Calculated properties

MgLaScPt2 (#22) by r2SCAN → mean atomic volume 22 A^3/atom
LaGeN2F (Cmcm), -2.4% uniaxial strain along [100], other dimensions held by PET-OMat-S (machine-learned potential) (remark: without LO-TO splitting) → highest optical phonon frequency at Γ 927 cm-1
BaSrRh4Ge2As2 (#38) by PET-OMAD-S (machine-learned potential) → Voigt–Reuss–Hill shear modulus 34.86 GPa, modulus of elasticity (Hill average) 88.48 GPa, highest Gamma-point phonon wavenumber of the calculated cell 250.8 cm-1, formation energy referenced to the I4mm phases of BaRh2GeAs and SrRh2GeAs 15.57 meV atom⁻¹, Hill-averaged Poisson ratio 0.269, polycrystalline longitudinal sound velocity 3.761 km/s
SrInAlGe2 (#156) by PBEsol → electronic DOS in a window of about ±0.2 eV centered on the Fermi energy 0.128 states/eV per atom, Voigt–Reuss–Hill shear modulus 30.22 GPa, modulus of elasticity (Hill average) 76.10 GPa, second-order elastic constant C11 106.2 GPa, second-order elastic constant C12 38.32 GPa, second-order elastic constant C13 26.84 GPa
HfTi2AlC4 (#47) by r2SCAN → electronic DOS in a window of about ±0.2 eV centered on the Fermi energy 0.345 states/eV per atom
Ba4AsP (P4/mmm) by r2SCAN+SOC → electronic DOS in a window of about ±0.2 eV centered on the Fermi energy 0.608 states/eV per atom
VB3 (#12) by HSE06 → electronic DOS in a window of about ±0.2 eV centered on the Fermi energy 0.137 states/eV per atom
B4N2PAs (P3m1) by HISS (remark: without LO-TO splitting) → highest optical phonon frequency at Γ 1105 cm-1
Ba2OsBiO6 (#148), +1.5% uniaxial strain along [1-100], other dimensions held by PBEsol (remark: not the ground state) → magnetic moment 0.3 Bohr magnetons per atom
Cu2HgSiS4 (#121) by PBEsol (remark: doubtful) → κL along the c axis at 300 K 1.521 W/(m·K)
In2SnTeO8 (#65), at 6 GPa by PBEsol → computed energy band gap 0.8 eV
HgGa4Sb4Te (#160), +2% uniaxial strain along [11-20] by PBEsol → mean atomic volume 30 A^3/atom